Computed values

Compound & Symmetry & Functional & RI (long-wavelength limit) & High-frequency dielectric constant & Real part of the complex refractive index at 589 nm & Long-wavelength birefringence & Birefringence value (Δn) at λ = 589 nm & Abbe number \\
\hline
C14H28MnN2O12S2 & P-1, no. 2 & r2SCAN+rVV10 shifted to the HSE06 gap & 1.59 & 2.53 & 1.61 & 0.146 & 0.158 & 49 \\
C30H28N2O4 & P-1, no. 2 & r2SCAN+rVV10 shifted to the HSE06 gap & 1.78 & 3.18 & 1.83 & 0.263 & 0.302 & 21 \\